Calculated properties

r2SCAN+rVV10 run on CdI2-type HfS2, In on the Hf site (remark: this charge state isn't settled) finished: distance from the In atom to its nearest neighbour, S (charge 0) = 2.55 Å, displacement of the In atom from the lattice site (charge 0) = 0.16 Å
r2SCAN+rVV10 run on 3R-MoS2 (R3m), In on the Mo site finished: distance from the In atom to its nearest neighbour, S (charge -2) = 2.54 Å, displacement of the In atom from the lattice site (charge -2) = 0.02 Å, distance from the In atom to its nearest neighbour, S (charge -3) = 2.54 Å, displacement of the In atom from the lattice site (charge -3) = 0.03 Å